DFT results

[HSE12] InCuZr6 (Pm-3): volume = 21.4 Å³/atom